Calculated properties

## Ta5NbN6 (Cm), +1% uniaxial strain along [100]
PET-MAD-S 1.6 (machine-learned potential) results
E_strained − E_unstrained: 1.352 meV atom⁻¹
longitudinal stress in uniaxial tension (+) or compression (−): 3.818 GPa

## Ge2ZrTiO6 (Pmm2, #25)
PBE results
formation energy: -2.27 eV per atom

## cassiterite (stannic oxide), -1.2% (110) biaxial strain
PBE results
cell length a: 4.814 angstrom
unit cell dimension c: 3.204 angstrom
density: 6.744 g/cm³
mean nearest-neighbour (NN) spacing: 2.073 angstrom
d_min(O–first shell): 2.067 angstrom
longest O bond length in the first coordination shell: 2.098 angstrom
measured: unstrained SnO2 (cassiterite, P42/mnm): density = 6.95 g/cm³ (single crystal); unstrained SnO2 (rutile, P42/mnm): a = 4.74, c = 3.19 Å

## PdNiSi2 (Pmc21)
r2SCAN results
remark: doubtful: the k-mesh, or the interpolation on it, may be too coarse
DOS(E_F): 0.300 states/eV per atom